DFT results

Compound	Space group	Case	measured	Theory	Remark	Result
GaPt5P(112) surface	P4/mmm	-	-	r²SCAN	-	work function 5.32 eV
Hg4MgTe5	I-4	-	-	HSE06+D3	-	volume 33.1 Å³/atom
TaZrC2	R-3m	-	-	LDA	-	volume 11.5 Å³/atom
K2PtC6N6(20-21) surface	P-31m	-	-	r2SCAN+rVV10	perhaps lowered by a distortion	surface energy 0.23 J/m2
Ni6Sr3As4P2	Immm	-	-	r²SCAN	-	calculated band gap 0.00 eV
WZrSi	Pnma	-	-	r²SCAN	-	density 9.97 g/cm³; energy above competing phases -24 meV/atom; cohesive energy 6.79 eV/atom; states at Fermi level 0.36 per eV per atom
Ca7FePt24O48	Cmmm	-	-	HSE06	-	calculated band gap 1.13 eV
Th3AsTe3	P21/m	-	-	r2SCAN+rVV10	-	shear modulus 28 GPa; Young's modulus 71 GPa
GdCoSi	Pnma	(101) surface	-	r²SCAN	-	work function 2.70 eV
Hf3Sc4O12	P-1	-	-	TASK	-	calculated excess of the least direct gap over the band gap in TASK 0.07 eV
WLiO3(01-12) surface	R3c	-	-	r²SCAN	-	surface energy 1.20 J/m2
Ga2Y3Li	P4/mmm	-	-	r²SCAN	-	volume 23.7 Å³/atom
TiBaO3	Amm2	-	TiBaO3 (tetragonal, P4mm): smallest direct gap = 3.05 eV (single crystal, 298 K, from k^2 extrapolation, optical absorption edge)	HSE06	-	calculated least direct gap 4.19 eV
TiVCu	P4/nmm	(001) surface	-	r²SCAN	-	surface energy 2.06 J/m2
Rh2NiLa2(131) surface	Cmce	-	-	RPBE	on (131), next to La, Ni and Rh	barrier to splitting adsorbed N2 in RPBE 0.89 eV; energy of N2's fragments side by side in RPBE -0.41 eV; transition-state energy for splitting N2 in RPBE 0.311 eV
In4CuLa	Cmcm	-	-	r²SCAN	-	bulk modulus 64 GPa
ZnMg4O5	C2/m	-	-	r²SCAN	-	density 4.30 g/cm³; energy above competing phases 18 meV/atom; cohesive energy 4.94 eV/atom
Sr2Al2O5	Ima2	interstitial O	-	the study of a defect (r2SCAN, against HSE06's band edges, with one trapped carrier's self-interaction removed)	-	defect's formation energy in mid-gap, under the growth that favours it -1.21 eV; interstitial's formation energy in mid-gap, from its element -2.31 eV
In4Pt4Y	P63/mmc	-	-	r²SCAN	-	mean energy of a set of vacancies 1.39 eV
Al12Pt7Sr2	P-6	-	-	r²SCAN	-	bulk modulus 124 GPa
Al4NiSr(001) surface	Pmma	without spin polarization	-	r²SCAN	-	surface energy 0.85 J/m2
Cs2S3	Cmc21	-	-	the study of doping limits (r2SCAN+rVV10, against HSE06's band edges)	-	p-type doping limit above the valence-band top -0.37 eV
AlLa	Cmcm	-	-	r²SCAN	-	root-mean-square Fermi velocity 4.38 10⁵ m/s; plasma frequency along a 1.92 eV; plasma frequency along b 2.53 eV; plasma frequency along c 2.99 eV
chalcopyrite ZnSnP2	I-42d	-	-	the study of doping limits (r2SCAN, against HSE06's band edges)	-	n-type doping limit below the conduction-band bottom 0.193 eV; p-type doping limit above the valence-band top 0.00 eV